Computed values

With SevenNet-0 (machine-learned potential), we obtain for La2YO3 [P-3m1] a lowest optical phonon at the zone centre (negative if imaginary) of 81.96 cm⁻¹. Calculations on AsSeCl [P3m1, #156] with PBEsol+D3 yield a calculated band gap of 1.00 eV. Calculations on the (001) surface of MnIr₄ [I4/m, #87] (7.6 Å thin film) with HSEsol (remark: not the ground state) yield a density of states within about 0.2 eV of the Fermi level of 0.601 states/eV per atom, a spin polarisation near the Fermi level of 24.11 % and a largest spin moment on one atom of 4.490 μB. Calculations on the (101̄1) surface of CoAs₂O₆ [P3̄1m, #162] (9.1 Å thin film) with HSE06 (remark: not the ground state) yield a magnetic moment of 0.33 μB/atom. Calculations on the (112̄0) surface of Ti₄SnBiN₂ [P6̄m2, #187] (4.8 Å thin film) with r2SCAN yield a density of states within about 0.2 eV of the Fermi level of 0.620 states/eV per atom. Calculations on a (110)-oriented film of WIr (roughly 8 Å in thickness, a {100} face of the cubic parent, outermost iridium substituted with nickel) with PBEsol yield a density of states within about 0.2 eV of the Fermi level of 0.732 states/eV per atom. With MVS, we obtain for the (100) surface of orthorhombic lithium thioindate (10.3 Å thin film) an electron affinity of 3.68 eV. With r2SCAN, we obtain for the (010) surface of TiV₂C [Cmcm, #63] (8.6 Å thin film) a surface energy of 2.66 J/m2. Calculations on AgNi2GaF8 [Cmmm] with r2SCAN yield a formation energy of -2.21 eV/atom. With BEEF-vdW, we obtain for a (001) film of RuFeIr3 (about 10 Å thick (on the ordered crystal's own axes), with Pt for the outermost Ir) a magnetic moment of 0.37 μB/atom. With PBEsol, we obtain for Cd₄Ge₄As₇P [R3m, #160] a density of states within about 0.4 eV of the Fermi level of 0.270 states/eV per atom and an energy of mixing from CdGeP2 and CdGeAs2 in the Cm structure of -9.708 meV/atom. Calculations on Pd₅Sn [Cmmm, #65] with r²SCAN+SOC yield a density of states within about 0.2 eV of the Fermi level of 0.565 states/eV per atom. With vdW-DF-cx, we obtain for Zr₆RhAl₂ [P6̄2m, #189] a density of states within about 0.4 eV of the Fermi level of 1.035 states/eV per atom. With SevenNet-0 (machine-learned potential), we obtain for YTiF₆ [Fm3̄m, #225] a volume of 18.2 Å³/atom. Calculations on Rb₂KCu₃As₂ [R3̄m, #166] with HSE06 yield a lattice constant a of 6.035 Å, a lattice constant c of 20.74 Å, a density of 4.192 g/cm³, a mean distance to the nearest neighbour of 2.811 Å and a mean distance from As to its 3 nearest neighbours of 2.350 Å. Calculations on the (101) surface of TiTa₄W₅ [P4/mmm, #123] (9.4 Å thin film) with EAM (force field) yield a surface energy of 2.57 J/m2.